Computed values

| Formula | Space group | Case | Functional | Remark | Result |
|---|---|---|---|---|---|
| reaction O2* → 2 O* on Mo/N-terminated β-Mo2N(001) | - | - | RPBE//rev-vdW-DF2 | it probably has a faster way to split; no saddle, as the path falls straight to the products; a reactant or product has no intact minimum | energy of the proposed path's top relative to the gas-phase reactant -2.24 eV |
| non-crystalline In–Ga–Zn oxide with [In]:[Ga]:[Zn] = 4:1:1 | - | Zn atom (neighbours O at 1.92, 1.93, 1.99 and 2.01 Å; nearest metal Zn at 2.94 Å), undefected host, quenched structure no. 1 | r2SCAN | not checked against measurements; a learned potential made the glass | initial-state Zn 1s binding-energy shift (relative to its element's mean in the defect-free film) -0.28 eV |
| wurtzite AlN | P63mc | As on N's site, charge +1, spin 1/2, about C3v symmetry, nucleus: Al with 3 N at 1.85 to 1.88 Å and 1 As at 2.27 Å, 2.27 Å from the atom with the most spin, mean of 3 alike | HSE06 | the isotropic part lacks core polarization | principal ²⁷Al hyperfine value (smallest in size) -7.40 MHz; principal ²⁷Al hyperfine value (middle in size) -12.6 MHz; principal ²⁷Al hyperfine value (largest in size) -12.9 MHz |
| isolated N⁰–Os⁰ atom pair | - | lowest electronic state found, relative to the separated-atom limit | scalar-relativistic LDA | not checked against measurements | interaction energy (0.5 Å apart) 790.1 eV; interaction energy (0.6 Å apart) 431.8 eV; interaction energy (0.7 Å apart) 237.4 eV |
| amorphous form of InGaZnO₄ | - | In atom (bonded to 5 O; to 6 O without the defect; 2.37 Å from the defect) at an O vacancy (charge +2; the missing O was bonded to 2 In and 2 Zn; nearest metals Zn at 2.2 Å, In at 2.3 Å, In at 2.4 Å, Zn at 2.5 Å and Zn at 3.4 Å) | HSE06 on r2SCAN geometries | such values missed their lab check, which had only other elements; a learned potential made the glass | quadrupole coupling C_Q of ¹¹⁵In -173 MHz |
| Mo_i in amorphous Si₂N₂O | - | E_F = E_g/2 above the VBM | HSE06 on r2SCAN geometries | not checked against measurements; a learned potential made the glass; no lower charge was tried; the guest binds to a flaw of the glass in some cells | most stable charge state 0.00 e |
| reaction Ru(CH2)Cp(CO)2* → RuCp(CO)2* + CH2* on Ru(0001) | - | - | harmonic transition-state theory on optB88-vdW//rev-vdW-DF2 | the same calculation in rev-vdW-DF2 missed its lab check on barriers | log10 of the forward rate constant in s⁻¹ (200 °C) 12.6; log10 of the forward rate constant in s⁻¹ (300 °C) 12.7; log10 of the forward rate constant in s⁻¹ (400 °C) 12.7; log10 of the backward rate constant in s⁻¹ (300 °C, per site at unit coverages) 5.2 |
| hexagonal boron nitride | - | boron monovacancy, at the measured lattice, charge -1, spin 1, about D3h symmetry, nucleus: N with 3 B at 1.44 to 1.47 Å, 2.45 Å from the atom with the most spin, mean of 6 alike | HSE06 | - | principal ¹⁴N hyperfine value (smallest in size) 4.25 MHz; principal ¹⁴N hyperfine value (middle in size) 4.25 MHz; principal ¹⁴N hyperfine value (largest in size) 6.89 MHz; core-polarization part of the isotropic ¹⁴N hyperfine coupling -0.71 MHz |